Simulation summary

We ran r2SCAN on Sr4PdO6 [R-3c] and found that its low-frequency dielectric constant is 14.6.
We ran r2SCAN on In3PO4 [P63] and found that its E_form is -1.65 eV/atom.
We ran r²SCAN+rVV10 and r²SCAN on Mg2CdSeS2 [Cmc21] and found that its strongest IR peak position is 341 1/cm, its absolute infrared intensity of the most intense band is 461 km/mol, its total IR intensity is 1904 km/mol and its max. polar LO freq. is 402 1/cm.
We ran PBEsol+U on Ba6Ru2ON6 [R-3] and found that its max. polar LO freq. is 752 1/cm.